Simulation summary

crystal; symmetry; method; remark; result; observed
Ag2Cs2Te4Zr; C222; HSE06 hybrid DFT; -; "clamped-ion dielectric permittivity ε(∞) 5.48; optical index n 2.34; birefringence Δn 0.142; normal-incidence reflectance below the band gap 0.161; αel 46.6 Å³ per formula unit"; -
AgLa5Se8; I-4; r2SCAN and r2SCAN+rVV10; -; "clamped-ion dielectric permittivity ε(∞) 8.55; optical index n 2.92; birefringence Δn 0.029; normal-incidence reflectance below the band gap 0.240; αel 62.8 Å³ per formula unit; largest ωLO among the polar modes 209 cm^-1"; -
CuGdO2; R-3m; r2SCAN and HSE06; -; "clamped-ion dielectric permittivity ε(∞) 4.16; ε_ionic 6.74; optical index n 2.04; birefringence Δn 0.141; normal-incidence reflectance below the band gap 0.117; αel 7.84 Å³ per formula unit"; -
BF4Rb; Pnma; r2SCAN meta-GGA; -; "clamped-ion dielectric permittivity ε(∞) 1.83; ε_ionic 3.06; optical index n 1.35; birefringence Δn 0.003; normal-incidence reflectance below the band gap 0.023; αel 4.70 Å³ per formula unit"; refractive index = 1.333 (at 589 nm)
Ca4NPSe; Cmcm; r2SCAN meta-GGA; has imaginary modes; "clamped-ion dielectric permittivity ε(∞) 6.37; optical index n 2.52; birefringence Δn 0.084; normal-incidence reflectance below the band gap 0.187; αel 24.4 Å³ per formula unit; largest ωLO among the polar modes 526 cm^-1"; -
B7ClO13Zn3 boracite; -; r2SCAN meta-GGA; -; "clamped-ion dielectric permittivity ε(∞) 3.09; ε_ionic 4.73; optical index n 1.76; birefringence Δn 0.040; normal-incidence reflectance below the band gap 0.076; αel 21.6 Å³ per formula unit"; -
Cs2Cu3F12Hf; R-3m; HSE06 hybrid DFT; -; "clamped-ion dielectric permittivity ε(∞) 2.19; optical index n 1.48; birefringence Δn 0.048; normal-incidence reflectance below the band gap 0.037; αel 20.4 Å³ per formula unit"; -
Cu2Ge4O13Sc2; P21/m; HSE06 hybrid DFT; -; "clamped-ion dielectric permittivity ε(∞) 3.34; optical index n 1.83; birefringence Δn 0.100; normal-incidence reflectance below the band gap 0.085; αel 27.5 Å³ per formula unit"; -
BiAlF6; R-3; HSE06 hybrid DFT; -; "clamped-ion dielectric permittivity ε(∞) 2.35; optical index n 1.53; birefringence Δn 0.007; normal-incidence reflectance below the band gap 0.044; αel 8.19 Å³ per formula unit"; -
RbAgHfTe3; P21/m; r2SCAN and r2SCAN+rVV10; -; "clamped-ion dielectric permittivity ε(∞) 8.47; ε_ionic 7.91; optical index n 2.91; birefringence Δn 0.994; normal-incidence reflectance below the band gap 0.239; αel 32.5 Å³ per formula unit"; -
O12P3SbV2; C2/c; r2SCAN+U and HSE06; has imaginary modes; "clamped-ion dielectric permittivity ε(∞) 3.47; optical index n 1.86; birefringence Δn 0.114; normal-incidence reflectance below the band gap 0.091; αel 25.0 Å³ per formula unit; largest ωLO among the polar modes 1289 cm^-1"; -
2H-AgFeO2; -; HSE06 hybrid DFT; -; "clamped-ion dielectric permittivity ε(∞) 6.12; optical index n 2.47; birefringence Δn 0.132; normal-incidence reflectance below the band gap 0.180; αel 7.52 Å³ per formula unit"; -